Calculated properties

Crystal & Space group & Case & Theory & Result \\
\hline
InBi & P4/nmm & point defect Li_In, 1 of 16 replaced & DFT-PBEsol & cell parameter a 4.863 Å; c-axis lattice parameter 4.892 Å; mean dopant–neighbour distance over the 12 closest atoms 3.412 Å; relative change in mean atomic volume -1.190 % \\
MgHg₂Zn₃Te₆ & P3m1 & - & DFT-r2SCAN & cell parameter a 4.459 Å; c-axis lattice parameter 22.10 Å \\
Ba3NbFe2O9 & P-3m1 & Mn substituting for Fe, 1 in 4 & DFT-r2SCAN & cell parameter a 5.669 Å; c-axis lattice parameter 6.960 Å; mean dopant–neighbour distance over the 6 closest atoms 1.961 Å; relative change in mean atomic volume -0.520 % \\
orthorhombic MgGeN2 & Pna21 & B substituting for Ge, 1 in 8 & DFT-r2SCAN & cell parameter a 5.431 Å; unit-cell edge length b 6.562 Å; c-axis lattice parameter 5.107 Å; mean dopant–neighbour distance over the 4 closest atoms 1.620 Å; relative change in mean atomic volume -3.089 % \\